## second transition state in the aqueous cleavage of the Si-N bond of Si(OPO(OH)2)(OH)2-NHSiH3 (a cluster model of nitride in phosphoric acid) by H2F3⁻, 3 further explicit waters, etchant at 1 mol/L, associative path; at this point: Si-N breaks
B3LYP-D4/C-PCM results
Si–N_LG distance (LG: leaving group): 2.925 Å
imaginary-mode frequency νi (magnitude): 31 cm-1

## phosphorus in place of an titanium atom in amorphous Ti47N33O20, site average
PBEsol on r2SCAN geometries results
remark: not checked against measurements; a learned potential made the glass; only 1 site gave a value; sites were chosen for an easy hop of the host's atom
binding energy of the solute–V_Ti pair at neighbouring sites (positive = bound): -0.28 eV
activation energy of the vacancy hop relative to that of Ti itself (difference in barriers minus vacancy binding): 0.62 eV

## Sc substituting for one Al atom at a depth of 4.4 Å in Al/Ir-terminated IrAl(110)
BEEF-vdW on rescaled rev-vdW-DF2 geometries results
remark: the same calculation in rev-vdW-DF2 missed its lab check on pure metals
substitution energy E_sub (Sc on the Al site, elemental solid reference states): -0.04 eV

## a-HfO2, initially bare, with O swapped for 2 Cl at 0.8 nm⁻², recoil ejection of Cl from the surface, Cl bonded to 2 Hf atoms of the slab and 0.44 Å lower than the highest atom, initial velocity along the outward normal, 1.19 nm² supercell, T = 0 K
r2SCAN molecular dynamics results
remark: not checked against measurements; the fragment may still share charge with the slab where its flight was stopped; a learned potential made the glass
residual outward Ek of escaped Cl (est., E_recoil = 7.342 eV): 0.41 eV